{"compound": "NbP", "space_group": "P63/mmc", "method": "PET-OMAD-S (machine-learned potential)", "remark": "doubtful: it relaxed to a cell whose proportions differ from the given one's by over 8%", "Voigt–Reuss–Hill shear modulus [GPa]": 44.71, "VRH Young's modulus [GPa]": 123.0, "second-order elastic constant C11 [GPa]": 211.4, "second-order elastic constant C12 [GPa]": 117.9, "second-order elastic constant C13 [GPa]": 159.3, "second-order elastic constant C33 [GPa]": 199.8}
{"compound": "In2GaSb2P", "space_group": "#44", "method": "MACE-MPA-0 (machine-learned potential)", "Voigt–Reuss–Hill shear modulus [GPa]": 21.37, "VRH Young's modulus [GPa]": 55.94, "Poisson's ratio (Hill)": 0.309, "Vickers hardness (empirical model) [GPa]": 3.227, "isotropic aggregate V_P [km/s]": 3.853, "isotropic aggregate V_S [km/s]": 2.026}
{"compound": "Pb5SSe4", "space_group": "#166", "method": "PET-OMat-S (machine-learned potential)", "Voigt–Reuss–Hill shear modulus [GPa]": 23.32, "VRH Young's modulus [GPa]": 59.62, "second-order elastic constant C11 [GPa]": 74.52, "second-order elastic constant C12 [GPa]": 24.29, "second-order elastic constant C13 [GPa]": 35.77, "second-order elastic constant C33 [GPa]": 63.04}
{"compound": "zinc blende AlP", "system": "on the lattice of GaP", "method": "GFN1-xTB (tight binding)", "Voigt–Reuss–Hill shear modulus [GPa]": 35.38, "VRH Young's modulus [GPa]": 87.68, "second-order elastic constant C11 [GPa]": 89.14, "second-order elastic constant C12 [GPa]": 39.43, "second-order elastic constant C44 [GPa]": 44.83, "Poisson's ratio (Hill)": 0.239}
{"compound": "CoAgAl2", "space_group": "#123", "method": "MACE-MPA-0 (machine-learned potential)", "Voigt–Reuss–Hill shear modulus [GPa]": 52.48, "VRH Young's modulus [GPa]": 140.0, "second-order elastic constant C11 [GPa]": 216.8, "second-order elastic constant C12 [GPa]": 96.42, "second-order elastic constant C13 [GPa]": 122.7, "second-order elastic constant C33 [GPa]": 155.1}
{"compound": "TiSn2HfO8", "space_group": "#2", "method": "MACE-MPA-0 (machine-learned potential)", "Voigt–Reuss–Hill shear modulus [GPa]": 91.29, "VRH Young's modulus [GPa]": 236.2, "Poisson's ratio (Hill)": 0.294, "isotropic aggregate V_P [km/s]": 6.803, "isotropic aggregate V_S [km/s]": 3.677, "Debye temperature Θ_D from the average sound velocity [K]": 531.8}
{"compound": "Mo3Ag", "space_group": "#223", "method": "EAM (force field)", "Voigt–Reuss–Hill shear modulus [GPa]": 113.5, "VRH Young's modulus [GPa]": 295.8, "second-order elastic constant C11 [GPa]": 440.2, "second-order elastic constant C12 [GPa]": 154.1, "second-order elastic constant C44 [GPa]": 97.21, "Poisson's ratio (Hill)": 0.302}
{"compound": "BaSnO2S", "space_group": "#123", "method": "MACE-MPA-0 (machine-learned potential)", "Voigt–Reuss–Hill shear modulus [GPa]": 47.80, "VRH Young's modulus [GPa]": 117.3, "second-order elastic constant C11 [GPa]": 156.6, "second-order elastic constant C12 [GPa]": 77.92, "second-order elastic constant C13 [GPa]": 26.90, "second-order elastic constant C33 [GPa]": 102.2}
{"compound": "W2HfSnTe8", "space_group": "#12", "method": "PET-MAD-S 1.6 (machine-learned potential)", "Voigt–Reuss–Hill shear modulus [GPa]": 15.65, "VRH Young's modulus [GPa]": 40.22}
{"compound": "Hf2SnSiO8", "space_group": "#119", "method": "LDA", "Voigt–Reuss–Hill shear modulus [GPa]": 71.53, "VRH Young's modulus [GPa]": 194.2, "second-order elastic constant C11 [GPa]": 359.6, "second-order elastic constant C12 [GPa]": 128.2, "second-order elastic constant C13 [GPa]": 153.4}
{"compound": "KSbO3", "space_group": "#221", "system": "at 2 GPa", "method": "MACE-MPA-0 (machine-learned potential)", "Voigt–Reuss–Hill shear modulus [GPa]": 101.9, "VRH Young's modulus [GPa]": 248.4, "Poisson's ratio (Hill)": 0.219, "isotropic aggregate V_P [km/s]": 7.255, "isotropic aggregate V_S [km/s]": 4.353, "Debye temperature Θ_D from the average sound velocity [K]": 611.3}
{"compound": "PbCuS2", "space_group": "#123", "method": "MACE-MPA-0 (machine-learned potential)", "Voigt–Reuss–Hill shear modulus [GPa]": 27.77, "VRH Young's modulus [GPa]": 72.76, "second-order elastic constant C11 [GPa]": 97.78, "second-order elastic constant C12 [GPa]": 52.26, "second-order elastic constant C13 [GPa]": 39.22, "second-order elastic constant C33 [GPa]": 117.7}
{"compound": "PdCuSnBi", "space_group": "Pmm2", "method": "PET-OMat-S (machine-learned potential)", "Voigt–Reuss–Hill shear modulus [GPa]": 22.47, "VRH Young's modulus [GPa]": 61.52, "Poisson's ratio (Hill)": 0.369, "isotropic aggregate V_P [km/s]": 3.348, "isotropic aggregate V_S [km/s]": 1.526, "Debye temperature Θ_D from the average sound velocity [K]": 184.4}
{"compound": "Ti2TaAlRu4", "space_group": "P4/mmm", "method": "PET-OMat-S (machine-learned potential)", "Voigt–Reuss–Hill shear modulus [GPa]": 111.2, "VRH Young's modulus [GPa]": 283.7, "second-order elastic constant C11 [GPa]": 360.3, "second-order elastic constant C12 [GPa]": 152.4, "second-order elastic constant C13 [GPa]": 122.3, "second-order elastic constant C33 [GPa]": 386.3}
{"compound": "K2TiWO6", "space_group": "#123", "method": "PET-OMat-S (machine-learned potential)", "Voigt–Reuss–Hill shear modulus [GPa]": 107.0, "VRH Young's modulus [GPa]": 260.7, "second-order elastic constant C11 [GPa]": 370.9, "second-order elastic constant C12 [GPa]": 76.47, "second-order elastic constant C13 [GPa]": 70.59, "second-order elastic constant C33 [GPa]": 239.4}
{"compound": "CuZn2O3", "space_group": "#156", "method": "MACE-MPA-0 (machine-learned potential)", "Voigt–Reuss–Hill shear modulus [GPa]": 28.64, "VRH Young's modulus [GPa]": 79.73, "second-order elastic constant C11 [GPa]": 182.2, "second-order elastic constant C12 [GPa]": 106.6, "second-order elastic constant C13 [GPa]": 85.61, "second-order elastic constant C33 [GPa]": 188.7}